Crystal & Symmetry & Case & measured & Functional & Remark & Result \\
\hline
ErCoIn5 & P4/mmm & palladium-on-cobalt substitution, substituted fraction x = 1/4 & - & MACE-MPA-0 (machine-learned potential) & - & substitution energy E$_{sub}$ -1.23 eV \\
palladium monotelluride & #166 & Se-for-Te substitution (Se$_{Te}$), 1/14 substitution & - & hybrid DFT (HSE06) & - & density of states within about 0.4 eV of the Fermi energy 0.418 states/eV per atom \\
Pd$_9$Ti$_2$Y & #123 & Pt-for-Pd substitution (Pt$_{Pd}$) (site 4 of 4), 1/18 substitution & - & vdW-DF2 & - & density of states within about 0.4 eV of the Fermi energy 0.310 states/eV per atom \\
Sr$_8$BaAs$_6$ & #148 & neutral native As interstitial (As$_{i}$), 30 atoms per supercell, pure elements as reference & - & SevenNet-0+D3(BJ) (machine-learned potential) & doubtful: it relaxed to a cell whose proportions differ from the given one's by over 8% & defect formation energy -0.14 eV \\
strontium metasilicate & #221 & - & SrSiO3 (hexagonal SrSiO3): density 3.65 g/cm³ (single crystal) & DFT (r2SCAN) & - & lattice constant a 3.662 Å; mass density 5.534 g/cc; average nearest-neighbor distance ⟨d$_{NN}$⟩ 1.983 Å; mean O–neighbor distance (2 nearest neighbors) 1.831 Å \\
Zn$_2$Hg$_3$MgS$_6$ & #8 & - & - & GW (G₀W₀@r²SCAN) & - & calculated largest gap near E$_F$ 1.500 eV; calculated gap between the highest occupied and lowest unoccupied levels 1.500 eV \\
Ag8Cu & P-1 & (001) surface, 12.2 Å film & - & DFT (r2SCAN) & - & E$_{surf}$ 1.07 J m-2 \\
WMoIr3Co3 & P-6m2 & neutral Ir vacancy, 24-atom cell & - & OFR2 & doubtful & net spin magnetization integrated over the cell 5.108 Bohr magnetons \\
In$_2$Pt$_8$P & #123 & neutral P-on-Pt antisite defect (P$_{Pt}$) (site 3 of 3), supercell of 33 atoms & - & hybrid DFT (HSE06) & - & density of states within about 0.4 eV of the Fermi energy 0.229 states/eV per atom \\
HfTaAl4 & F-43m & neutral Al-on-Hf antisite, 48-atom cell & - & DFT (r2SCAN) & - & density of states within about 0.4 eV of the Fermi energy 0.419 states/eV per atom \\
Zr5GeN8 & I-4 & - & - & hybrid DFT (HSE06) & - & calculated band gap E$_g$ 2.02 eV \\
KBH4 & P42/nmc & (001) surface, 6.5 Å film & - & hybrid DFT (HSE06) & - & vertical distance between the film's topmost and bottommost nuclei 4.773 Å; minimum nearest-neighbour distance 1.224 Å \\
ZnCu$_2$SiSe$_2$Te$_2$ & #42 & neutral vacant Se site (Va$_{Se}$), 32 atoms per supercell, pure elements as reference & - & DFT (r2SCAN) & doubtful: it includes the strain energy of another functional's geometry & defect formation energy 2.73 eV \\
GaInCd$_3$O$_6$ & #160 & - & - & hybrid DFT (HSE06) & - & calculated largest gap near E$_F$ 1.544 eV; calculated gap between the highest occupied and lowest unoccupied levels 1.544 eV \\
InNi$_5$Te & #123 & neutral Ni-on-Te antisite defect (Ni$_{Te}$), supercell of 28 atoms & - & r²SCAN+rVV10 & - & density of states within about 0.4 eV of the Fermi energy 0.794 states/eV per atom; spin polarisation near the Fermi level -17.99 %; net spin magnetization integrated over the cell 1.677 Bohr magnetons; highest spin moment of any atom 0.746 Bohr magnetons \\
Ga4NAs3 & Amm2 & Si substituting for Ga (next to 2 N), 1 in 16 & - & DFT-LDA & - & density of states within about 0.4 eV of the Fermi energy 0.120 states/eV per atom \\
Cu$_2$V & #139 & (101) facet, d$_{slab}$ = 9.8 Å & - & AM05 & doubtful: it includes the strain energy of another functional's geometry & E$_{surf}$ 2.64 J m-2 \\
Ti2Pd9Ge & P4/mmm & - & - & DFT (r2SCAN) & - & lattice constant a 3.892 Å; lattice constant c 11.70 Å \\
AgBC4N4 & P-43m & Cu substituting for B, 1 in 4 & - & RS-DDH & - & calculated largest gap near E$_F$ 5.114 eV; calculated gap between the highest occupied and lowest unoccupied levels 5.114 eV \\
Pt$_3$Fe$_2$Mo & #123 & (110) facet, d$_{slab}$ = 5.7 Å & - & DFT (r2SCAN) & - & density of states within about 0.2 eV of the Fermi energy 0.805 states/eV per atom; spin polarisation near the Fermi level -40.44 %; highest spin moment of any atom 3.443 Bohr magnetons \\
BaH2Ni3V2O10 & R-3m & Sb substituting for Ni, 1 in 6 & - & DFT (PBEsol) & not the ground state; doubtful: the moment doesn't fit the electron count, so bands are partly filled on this k-mesh & net spin magnetization integrated over the cell 7.313 Bohr magnetons; highest spin moment of any atom 1.381 Bohr magnetons \\
reidite (zirconium silicate) & #88 & vanadium-for-Si substitution, 1/4 substitution & - & r²SCAN+D3(BJ)-ATM & - & substitution energy E$_{sub}$ 1.37 eV \\
Al$_3$In$_3$P$_2$Sb$_4$ & #1 & neutral Al-on-In antisite defect (Al$_{In}$) (next to 4 Sb), 24 atoms per supercell, pure elements as reference & - & DFT-LDA & doubtful: it includes the strain energy of another functional's geometry & defect formation energy -0.24 eV \\
SnPb$_2$Br$_6$ & #166 & Ga-for-Sn substitution (Ga$_{Sn}$), 1/4 substitution & - & rVV10 & doubtful: the moment doesn't fit the electron count, so bands are partly filled on this k-mesh & net spin magnetization integrated over the cell 0.778 Bohr magnetons; highest spin moment of any atom 0.251 Bohr magnetons \\
CoY$_3$Te & #11 & (110) facet, d$_{slab}$ = 10.4 Å & - & DFT-LDA & - & density of states within about 0.2 eV of the Fermi energy 0.957 states/eV per atom \\
Ni$_5$Pt$_6$Mn & #10 & (001) facet, d$_{slab}$ = 19.4 Å & - & DFT (PBEsol) & - & E$_{surf}$ 1.97 J m-2 \\
Cr$_5$Ge$_3$C & #193 & B-for-C substitution (B$_{C}$), doped with 25% boron & - & DFT (PBEsol) & - & lattice constant a 7.016 Å; lattice constant c 4.893 Å; mean dopant–neighbour distance over the 6 closest atoms 2.054 Å; relative change in volume per atom 0.070 % \\
Al$_2$PSb & #160 & Ge-for-Sb substitution (Ge$_{Sb}$) (site 2 of 2), 1/8 substitution & - & DFT (r2SCAN) & doubtful: the moment doesn't fit the electron count, so bands are partly filled on this k-mesh & calculated largest gap near E$_F$ 0.473 eV; calculated gap between the highest occupied and lowest unoccupied levels 0.000 eV \\
V$_3$HfO$_8$ & #47 & In-for-vanadium substitution (In$_{V}$) (site 1 of 3), 1/9 substitution & - & optPBE-vdW & doubtful: it includes the strain energy of another functional's geometry & substitution energy E$_{sub}$ 2.63 eV \\
PdPtFe$_2$Si$_2$ & #99 & Mn-for-Fe substitution (Mn$_{Fe}$), 1/8 substitution & - & BEEF-vdW & - & density of states within about 0.4 eV of the Fermi energy 0.642 states/eV per atom; spin polarisation near the Fermi level -62.59 %; net spin magnetization integrated over the cell 15.47 Bohr magnetons; highest spin moment of any atom 2.549 Bohr magnetons \\
Ir$_2$Y$_3$Mg & #123 & (110) facet, d$_{slab}$ = 9.8 Å & - & HSE03 & - & calculated band gap E$_g$ 0.00 eV \\
In$_9$Rh$_2$Ba & #191 & Ge-for-In substitution (Ge$_{In}$) (10-fold site), 1/18 substitution & - & r²SCAN+SOC & doubtful: it includes the strain energy of another functional's geometry & substitution energy E$_{sub}$ 0.77 eV \\